Computed values

Task: estimate the DFT-PBE result for orthorhombic Ti2HfCN2 [Imm2].
Answer: electronic density of states near the Fermi level (within about 0.2 eV) 0.358 states/eV per atom

Q: What does LDA (VWN) give for cubic Zr3Cd [Pm-3m]?
A: The electronic density of states near the Fermi level (within about 0.2 eV) is 0.914 states/eV per atom.

Task: estimate the PBE+D3(BJ) result for TaSnS2Se2 [P2/m].
Answer: electronic density of states near the Fermi level (within about 0.2 eV) 0.386 states/eV per atom

Task: estimate the DFT (LDA) result for a (001) thin film of manganese selenide (MnSe) (~10 Å thick, outermost Mn replaced by Zn).
Answer: electronic density of states near the Fermi level (within about 0.2 eV) 0.493 states/eV per atom, electron spin polarization in an energy window around E_F -8.71 % and maximum spin magnetic moment on a single atom 3.661 μ_B

Task: estimate the DFT (r2SCAN) result for orthorhombic RuNi2Al3 [Cmmm].
Answer: electronic density of states near the Fermi level (within about 0.2 eV) 0.443 states/eV per atom

Task: estimate the DFT-PBE result for the (100) surface of RuNi [C2/m] (16.7 Å film).
Answer: electronic density of states near the Fermi level (within about 0.2 eV) 1.249 states/eV per atom

Task: estimate the DFT (LDA) result for the (010) surface of CoNiSi2 [Pmc21] (5.8 Å film).
Answer: electronic density of states near the Fermi level (within about 0.2 eV) 0.739 states/eV per atom

Q: What does DFT (LDA) give for a nanosheet of orthorhombic vanadium(III) oxybromide (VOBr) [Pmmn] (2 ML)?
A: The electronic density of states near the Fermi level (within about 0.2 eV) is 0.853 states/eV per atom, the electron spin polarization in an energy window around E_F is 100 % and the maximum spin magnetic moment on a single atom is 1.925 μ_B.

Task: estimate the DFT (r2SCAN) result for the alpha-titanium(III) oxide (0001) surface (4.7 Å slab).
Answer: electronic density of states near the Fermi level (within about 0.2 eV) 0.656 states/eV per atom

Task: estimate the DFT (LDA) result for the tetragonal MgHgS2 (110) surface [P4/mmm] (16.3 Å slab).
Answer: electronic density of states near the Fermi level (within about 0.2 eV) 0.223 states/eV per atom

Task: estimate the DFT-PBE result for the hexagonal Na6SiTe (11-20) surface [P-6m2] (8.0 Å slab).
Answer: electronic density of states near the Fermi level (within about 0.2 eV) 0.463 states/eV per atom

Q: What does DFT-PBEsol give for the orthorhombic TiCrH (110) surface [Amm2] (7.5 Å slab) (remark: doubtful)?
A: The electronic density of states near the Fermi level (within about 0.2 eV) is 0.859 states/eV per atom.

Q: What does DFT-PBEsol give for a nanosheet of 3R-niobium disulfide (3 ML)?
A: The electronic density of states near the Fermi level (within about 0.2 eV) is 0.839 states/eV per atom.

Q: What does DFT-PBE give for the MoAlB MAB phase (001) surface (6.2 Å slab)?
A: The electronic density of states near the Fermi level (within about 0.2 eV) is 0.676 states/eV per atom.

Q: What does rev-vdW-DF2 give for the trigonal Ag3In (10-10) surface [P-3m1] (7.8 Å slab)?
A: The electronic density of states near the Fermi level (within about 0.2 eV) is 0.348 states/eV per atom.

Q: What does optB86b-vdW give for a sheet of WTe2 [Pmn21] (2 layers)?
A: The electronic density of states near the Fermi level (within about 0.2 eV) is 0.191 states/eV per atom.